[r²SCAN + SOC] Li5ScO4 (P2/m, no. 10): energy separation of the spin-split valence bands = 0.00 meV, VB spin-splitting coefficient α = 0.00 eV Å, conduction band spin-splitting energy = 0.00 meV, CB spin-splitting coefficient α = 0.00 eV Å